First-principles data

optB88-vdW gives BaSrZn2O2S2 [Amm2] an average volume per atom of 19.0 Å³ per atom.
GGA-PBEsol predicts that Be3 Mn1 [Pm$\bar{3}$m] has an average volume per atom of 8.4 Å³ per atom.